{"formula": "Sc3PdO", "case": "(100) film, about 9 Å thick (on the ordered crystal's own axes), with Bi for the outermost Sc", "xc": "PBEsol", "work function [eV]": 4.1}
{"formula": "tetragonal Mg2IrSi2", "sg": "P4/mbm", "case": "(100) facet, 9.3 Å thin film", "xc": "HSE12s+SOC", "work function [eV]": 4.0}
{"formula": "211 MAX phase Ta2AlC", "case": "(11-20) facet, 6.1 Å thin film", "xc": "HSE06", "work function [eV]": 3.8}
{"formula": "AgAl", "sg": "Fd-3m", "case": "(001) surface, 10.0 Å film", "xc": "LDA", "work function [eV]": 4.7}
{"formula": "tetragonal BaRuIrGe2", "sg": "I-4m2", "case": "(100) facet, 8.5 Å thin film", "xc": "PBEsol", "work function [eV]": 3.8}
{"formula": "tetragonal Ca5Zn4Ga", "sg": "P4/mmm", "case": "(101) facet, 3.5 Å thin film", "xc": "vdW-DF", "work function [eV]": 1.9}
{"formula": "tetragonal AgSn", "sg": "I4/m", "case": "(100) facet, 5.3 Å thin film", "xc": "LDA", "work function [eV]": 4.7}
{"formula": "tetragonal ScRhAu2", "sg": "I4/mmm", "case": "(100) facet, 5.8 Å thin film", "xc": "LDA", "work function [eV]": 4.8}
{"formula": "NiBi4", "sg": "P4/nbm", "case": "(100) surface, 9.7 Å film", "xc": "r²SCAN", "work function [eV]": 3.7}
{"formula": "Sr3Au2Sn2", "sg": "C2/m", "case": "(001) surface, 22.7 Å film", "xc": "optPBE-vdW", "work function [eV]": 3.5}
{"formula": "Ba2AuO4", "sg": "I4/mmm", "case": "(001) surface, 19.3 Å film", "xc": "HSE12s", "remark": "doubtful", "work function [eV]": 3.1}
{"formula": "monoclinic Hf2ZrTaSe8", "sg": "Pm", "case": "sheet, layer count 2", "xc": "r2SCAN+D3(BJ)", "work function [eV]": 5.1}
{"formula": "Ca2YAg", "sg": "P4mm", "case": "(110) surface, 7.7 Å film", "xc": "PBEsol", "work function [eV]": 2.9}
{"formula": "CoPd", "case": "(0001) film, thickness ≈ 8 Å, indexed as {111} in the underlying cubic cell, Ag substituted for the outermost Pd", "xc": "rMS-RPBEl", "work function [eV]": 4.5}
{"formula": "tetragonal MgYPt2", "sg": "P4/mmm", "case": "(110) facet, 7.3 Å thin film", "xc": "HSE12+SOC", "remark": "doubtful", "work function [eV]": 3.9}
{"formula": "hexagonal Ni5Al", "sg": "P-62m", "case": "(10-10) facet, 3.7 Å thin film", "xc": "LDA", "work function [eV]": 4.3}